Formula & System & Theory & Remark & Smallest lattice constant [Å] & Intermediate unit-cell dimension [Å] & Maximum lattice parameter [Å] & Vf.u. [Å^3] & Maximum deviation of the atoms from their ideal crystallographic positions [Å] \\
\hline
anatase TiO2 with 4 Sb for Ti and 1 Ti vacancy in 16 formula units & lowest arrangement found, stress-free, space group P1 & r2SCAN+rVV10 & not checked against measurements & 3.812 & 3.839 & 9.604 & 35.13 & 0.39 \\